Computed values

| formula | system | method | remark | result |
|---|---|---|---|---|
| amorphous Ga-Zn oxide (Ga:Zn = 1:5) | Zn atom (bonded to 4 O; 3.56 Å from the defect) at an O vacancy holding one H (charge -1; as H on metal; the missing O was bonded to 1 Ga and 3 Zn; nearest metals Ga at 1.6 Å, Zn at 1.7 Å, Zn at 2.1 Å, Zn at 2.2 Å and Zn at 3.0 Å) | DFT (r2SCAN) | such values missed their lab check; a learned potential made the glass; it may ionize in a larger cell; metals trap two of the electrons, and in HSE06 such forms are almost never as stable as charge +1 | ⁶⁷Zn NQCC (C_Q) 33.6 MHz; η<sub>Q</sub> 0.65 |
| amorphous In-Zn oxide (In:Zn = 1:2) | Zn atom (bonded to 5 O; to 4 O without the defect; 2.47 Å from the defect) at interstitial H (charge -1; as a hydroxyl; nearest metals Zn at 2.5 Å, Zn at 2.5 Å, In at 2.7 Å, In at 2.9 Å and Zn at 3.0 Å) | HSE06 on r2SCAN geometries | such values missed their lab check; a learned potential made the glass; it may ionize in a larger cell; metals trap two of the electrons, and in HSE06 such forms are almost never as stable as charge +1; includes a lasting rearrangement of the glass; the sign means little, as η is near 1 | ⁶⁷Zn NQCC (C_Q) -9.6 MHz |
| amorphous mixed oxide of indium, gallium and zinc in the atomic proportions 2:1:3 | Zn atom (bonded to 5 O; 2.56 Å from the defect) at interstitial H (charge -1; as H on metal; nearest metals Zn at 1.7 Å, Zn at 1.7 Å, Zn at 2.6 Å, Zn at 2.7 Å and Zn at 3.0 Å) | HSE06 on r2SCAN geometries | such values missed their lab check; a learned potential made the glass; usually not the lowest form at this charge; includes a lasting rearrangement of the glass | ⁶⁷Zn NQCC (C_Q) 13.1 MHz |
| amorphous In-Zn mixed oxide with a molar In-to-Zn ratio of 1:3 | Zn atom (with a share of the trapped electrons; neighbours O at 1.98, 2.05 and 2.10 Å; nearest metal Zn at 2.45 Å; 4.29 Å from the defect) at interstitial H (charge -1; as a hydroxyl; nearest metals Zn at 2.4 Å, Zn at 2.4 Å, Zn at 2.7 Å, Zn at 2.8 Å and Zn at 2.9 Å) | LAK on r2SCAN geometries | such values missed their lab check; a learned potential made the glass; it may ionize in a larger cell; metals trap two of the electrons, and in HSE06 such forms are almost never as stable as charge +1; includes a lasting rearrangement of the glass | ⁶⁷Zn NQCC (C_Q) 44.5 MHz; η<sub>Q</sub> 0.15 |
| amorphous Ga-Zn mixed oxide with a molar Ga-to-Zn ratio of 1:2 | Zn atom (neighbours O at 1.89, 1.92, 2.01 and 2.04 Å; nearest metal Zn at 3.01 Å; 2.33 Å from the defect) at interstitial H (charge +1; as a hydroxyl; nearest metals Zn at 2.3 Å, Zn at 2.4 Å, Ga at 2.5 Å, Zn at 2.5 Å and Zn at 2.5 Å) | LAK on r2SCAN geometries | such values missed their lab check; a learned potential made the glass | ⁶⁷Zn NQCC (C_Q) -20.7 MHz; η<sub>Q</sub> 0.57 |
| amorphous In-Zn mixed oxide with a molar In-to-Zn ratio of 1:5 | Zn atom (bonded to 3 O at 1.86 to 1.94 Å), melt-quench model no. 4, without defects | r2SCAN with semicore states | such values missed their lab check; a learned potential made the glass | ⁶⁷Zn NQCC (C_Q) 54.2 MHz |
| amorphous In-Ga-Zn oxide (In:Ga:Zn = 1:3:6) | Zn atom (bonded to 4 O; 2.97 Å from the defect) at interstitial H (charge +1; as a hydroxyl; nearest metals Zn at 2.4 Å, Zn at 2.4 Å, Zn at 2.5 Å, Ga at 2.6 Å and Zn at 2.6 Å) | LAK on r2SCAN geometries | such values missed their lab check; a learned potential made the glass | ⁶⁷Zn NQCC (C_Q) -14.6 MHz |
| amorphous Ga-Zn mixed oxide with a molar Ga-to-Zn ratio of 1:1 | Zn atom (bonded to 4 O; 2.92 Å from the defect) at an O vacancy holding two H (charge 0; as two H on metals; the missing O was bonded to 2 Ga and 1 Zn; nearest metals Ga at 1.8 Å, Zn at 2.0 Å, Zn at 3.0 Å, Zn at 3.1 Å and Ga at 3.2 Å) | LAK on r2SCAN geometries | such values missed their lab check; a learned potential made the glass; includes a lasting rearrangement of the glass | ⁶⁷Zn NQCC (C_Q) -18.9 MHz |